- bare Mo(110), reaction Hf(NMe2)4 → Hf(NMe2)3* + NMe2* (Hf(NMe2)4 = tetrakis(dimethylamido)hafnium), 1.12 nm² cell: rev-vdW-DF2//r2SCAN+rVV10 (remark: not checked against measurements) reaction energy (from the separated reactants to the adsorbed products) -3.38 eV
- the reaction Ru(C6H6)(tmm)* + O* → Ru(CH2C(CH)CH2)(C6H6)* + OH* on Ru(0001), tmm: trimethylenemethane: r2SCAN+rVV10//rev-vdW-DF2 (remark: this method puts whole depositions too far uphill) reaction energy (each species adsorbed separately) -1.93 eV
- methylated amorphous SiO2 with 2.8 × 10¹⁴ Si-CH3/cm² and 1.4 × 10¹⁴ OH/cm² (SiOCH model), reaction O-H* + SiMe2(nOct)(NMe2) → O-SiMe2(nOct)* + HNMe2 (SiMe2(nOct)(NMe2) = (dimethylamino)dimethyl(octyl)silane), in-plane cell area 2.90 nm²: optB88-vdW//r2SCAN+rVV10 (remark: not checked against measurements; one patch of a glass that a learned potential made; the slab may have a lower form) reaction energy (from the separated reactants to the adsorbed products) -1.91 eV, reaction energy (from the separated reactants to the separated products) -1.40 eV, desorption energy of the gaseous product 0.51 eV
- elementary step C2H2_ad → 2 CH_ad on Ir(111) with a Zn precoverage of 15.5 × 10¹⁴ atoms/cm², slab cell with a surface area of 1.03 nm²: r2SCAN+rVV10//rev-vdW-DF2 (remark: not checked against measurements) reaction energy (each species adsorbed separately) 1.92 eV